{"formula": "reaction cymene* + O* → cyclo[C(C(CH3)2)CHCHC(CH3)CHCH]* + OH* on Ru(0001)", "case": "cymene: p-cymene", "xc": "harmonic transition-state theory on optB88-vdW//rev-vdW-DF2", "remark": "the same calculation in rev-vdW-DF2 missed its lab check on barriers", "log10(kf/s⁻¹) at 200 °C, per site at unit coverages": -0.2, "log10(kf/s⁻¹) at 300 °C, per site at unit coverages": 2.2, "log10(kf/s⁻¹) at 400 °C, per site at unit coverages": 3.9, "log10 of the reverse rate constant in s⁻¹ at 300 °C, per site at unit coverages": 3.1}
{"formula": "Zn(C₂H₅)₂(a) + MoOF₄(a) → Zn(C₂H₅)₂F(a) + MoOF₃(a) on a Mo(110) surface", "xc": "harmonic transition-state theory on optB88-vdW//rev-vdW-DF2", "remark": "the same calculation in rev-vdW-DF2 missed its lab check on barriers; the barrier may be too low, as DFT didn't follow the whole path", "log10(kf/s⁻¹) at 200 °C, per site at unit coverages": 10.1, "log10(kf/s⁻¹) at 300 °C, per site at unit coverages": 10.6, "log10(kf/s⁻¹) at 400 °C, per site at unit coverages": 10.9}
{"formula": "the reaction Rh(Me-amd)(CO)* → Rh(Me-amd)* + CO* on Rh(111)", "case": "Me-amd: N,N'-dimethylacetamidinate", "xc": "harmonic transition-state theory on optB88-vdW//rev-vdW-DF2", "remark": "the same calculation in rev-vdW-DF2 missed its lab check on barriers; an earlier saddle may be higher", "200 °C forward rate constant, log10(k/s⁻¹)": 6.2, "300 °C forward rate constant, log10(k/s⁻¹)": 7.4, "400 °C forward rate constant, log10(k/s⁻¹)": 8.4, "log10 of the reverse rate constant in s⁻¹ at 300 °C, per site at unit coverages": 13.1}
{"formula": "reaction TaH* + H* → Ta* + H2* on N-terminated ε-TaN(10-11)", "xc": "harmonic transition-state theory on r2SCAN+rVV10//rev-vdW-DF2", "remark": "the same calculation in rev-vdW-DF2 missed its lab check on barriers; probably too high; no saddle, and the path may rise further; a reactant or product has no intact minimum", "log10(kf/s⁻¹) at 200 °C, per site at unit coverages": -7.5, "log10(kf/s⁻¹) at 300 °C, per site at unit coverages": -3.2, "log10(kf/s⁻¹) at 400 °C, per site at unit coverages": -0.1}
{"formula": "the reaction cyclo[CH(O)CHCHCHCH]* → (Cp)* + O* on Ir(111)", "xc": "harmonic transition-state theory on RPBE//rev-vdW-DF2", "200 °C forward rate constant, log10(k/s⁻¹)": 1.2, "300 °C forward rate constant, log10(k/s⁻¹)": 3.3, "400 °C forward rate constant, log10(k/s⁻¹)": 4.8, "log10 of the reverse rate constant in s⁻¹ at 300 °C, per site at unit coverages": -0.6}
{"formula": "dissociation of adsorbed CH₃NH into CH₂NH* and H* on Si-terminated CoSi₂(111)", "xc": "harmonic transition-state theory on rev-vdW-DF2", "remark": "this method missed its lab check on barriers", "200 °C forward rate constant, log10(k/s⁻¹)": -0.2, "300 °C forward rate constant, log10(k/s⁻¹)": 2.1, "400 °C forward rate constant, log10(k/s⁻¹)": 3.8, "log10 of the reverse rate constant in s⁻¹ at 300 °C, per site at unit coverages": 5.3}